{"formula": "FeCo₂Ni₂", "sg": "R3m", "case": "(11-20)-oriented surface, 4.9 Å film", "xc": "PBEsol", "magnetic moment [μB/atom]": 1.54}
{"formula": "FePdP", "sg": "P4/nmm", "case": "(100)-oriented surface, 5.4 Å film", "xc": "LDA", "magnetic moment [μB/atom]": 0.59}
{"formula": "MnCo₄", "sg": "I4/m", "case": "(110)-oriented surface, 11.6 Å film", "xc": "PBEsol", "remark": "doubtful", "magnetic moment [μB/atom]": 1.24}
{"formula": "MnCoGe", "sg": "P6₃/mmc", "case": "(10-10)-oriented surface, 3.5 Å film", "xc": "HSE06", "magnetic moment [μB/atom]": 1.92}
{"formula": "PtNi₂Cu₃", "sg": "R-3m", "xc": "r2SCAN+rVV10", "magnetic moment [μB/atom]": 0.22}
{"formula": "MoCrMnAl", "sg": "F-43m", "xc": "LDA", "magnetic moment [μB/atom]": 0.47}
{"formula": "ZrVSe₄", "sg": "P2₁", "case": "(001)-oriented surface, 13.1 Å film", "xc": "r2SCAN", "magnetic moment [μB/atom]": 0.17}
{"formula": "VSiO₃", "case": "(001) film, about 10 Å thick (on the ordered crystal's own axes)", "xc": "PBEsol", "remark": "not the ground state", "magnetic moment [μB/atom]": 0.50}
{"formula": "ScNbCo2", "sg": "P4/mmm", "case": "(110) surface, 6.4 Å film", "xc": "PBEsol", "magnetic moment [μB/atom]": 0.08}
{"formula": "manganese tetraboride (MnB₄)", "sg": "Pnnm", "case": "(010)-oriented surface, 8.0 Å film", "xc": "mBEEF", "magnetic moment [μB/atom]": 0.23}
{"formula": "BaSrTiMnSe6", "sg": "P3m1", "xc": "PBEsol", "magnetic moment [μB/atom]": 0.28}
{"formula": "Zr₂VTe₆", "sg": "C2/m", "xc": "HSE06+D3(BJ)", "magnetic moment [μB/atom]": 0.20}
{"formula": "tetrataenite (FeNi)", "xc": "vdW-DF", "magnetic moment [μB/atom]": 1.60, "experimental value": "Fe0.5Ni0.5 (alloy, Fm-3m): saturation moment per atom 1.56 μB (single crystal, 300 K, disordered, volume magnetization)"}
{"formula": "MnCr₂Co₆Ge₃", "sg": "C2/m", "xc": "PBEsol", "magnetic moment [μB/atom]": 1.08}
{"formula": "nickelous chloride (NiCl₂)", "sg": "P6₃mc", "case": "sheet, 1 layer", "xc": "HSE06", "magnetic moment [μB/atom]": 0.67}
{"formula": "MnCoTe₂", "sg": "P-4m2", "case": "sheet, 1 layer", "xc": "rVV10", "remark": "doubtful: the cells may be in different spin or electronic states, so their differences needn't come from the stated change", "magnetic moment [μB/atom]": 0.90}
{"formula": "AgSnMnTe₃", "sg": "P2₁/m", "xc": "PBEsol", "magnetic moment [μB/atom]": 0.67}
{"formula": "ErNiAl", "sg": "P-62m", "xc": "HSE06", "magnetic moment [μB/atom]": 1.05, "experimental value": "saturation moment per atom 2.47 μB (Fe2P type, extrapolated from fields up to 20 kOe)"}
{"formula": "Mn₆FeCo₅", "sg": "Immm", "xc": "vdW-DF-C09", "magnetic moment [μB/atom]": 1.89}
{"formula": "TiCo₃", "sg": "P6₃/mmc", "case": "(0001)-oriented surface, 14.4 Å film", "xc": "r2SCAN", "remark": "doubtful", "magnetic moment [μB/atom]": 0.75}
{"formula": "perovskite samarium scandium oxide", "xc": "HISS", "magnetic moment [μB/atom]": 1.00}
{"formula": "CoPt₃", "case": "(111) film, about 11 Å thick", "xc": "PBEsol", "magnetic moment [μB/atom]": 0.72}
{"formula": "Tl₄Cr₂F₂I₅Cl", "sg": "C2/m", "xc": "HISS", "magnetic moment [μB/atom]": 0.57}
{"formula": "WMo2Co2", "sg": "I4mm", "xc": "r2SCAN+rVV10", "magnetic moment [μB/atom]": 0.41}
{"formula": "LaYCu₄O₈", "sg": "I-4", "xc": "BLYP", "remark": "doubtful: the run may have ended in a false, metastable or unconverged electronic or spin state", "magnetic moment [μB/atom]": 0.00}
{"formula": "Mn₃Ru₂CoAs₃", "sg": "Amm2", "case": "(010)-oriented surface, 11.0 Å film", "xc": "PBEsol", "magnetic moment [μB/atom]": 1.30}
{"formula": "CaFe2SiP", "case": "(100) film, about 8 Å thick, with Ba for the outermost Ca", "xc": "r2SCAN", "remark": "doubtful: the cell isn't fully relaxed", "magnetic moment [μB/atom]": 0.88}
{"formula": "KLiMnCl₆", "sg": "P312", "case": "(11-20)-oriented surface, 12.5 Å film", "xc": "r2SCAN", "magnetic moment [μB/atom]": 0.33}
{"formula": "Fe₈Al₂Si", "sg": "C2/m", "case": "(100)-oriented surface, 15.0 Å film", "xc": "r2SCAN", "magnetic moment [μB/atom]": 1.71}
{"formula": "Nb₃Pd", "case": "(010) film, about 9 Å thick ({110} on the underlying cubic axes), with V for the outermost Nb", "xc": "PBEsol", "remark": "doubtful", "magnetic moment [μB/atom]": 0.16}
{"formula": "Zr₂CrZn", "sg": "P4/mmm", "case": "(110)-oriented surface, 11.5 Å film", "xc": "HSE06", "magnetic moment [μB/atom]": 0.53}
{"formula": "Mn₅Co₆Si", "sg": "Immm", "xc": "r2SCAN", "magnetic moment [μB/atom]": 1.75}